DFT results

formula  symmetry  case  theory  result
β-brass (CuZn)  Pm-3m  at 10 GPa  revPBE+D3(BJ)  mean density of states in a window of roughly ±0.2 eV centred on EF 0.241 states/eV per atom; Fermi velocity averaged over the Fermi surface 13.62 10⁵ m/s; unscreened plasma energy averaged over polarisation directions 9.836 eV; direction-averaged ρλ 6.976 10⁻¹⁶ Ω m²
WSe3  Pm-3m  -  GFN1-xTB (tight binding)  mean density of states in a window of roughly ±0.2 eV centred on EF 0.638 states/eV per atom; Fermi velocity averaged over the Fermi surface 2.986 10⁵ m/s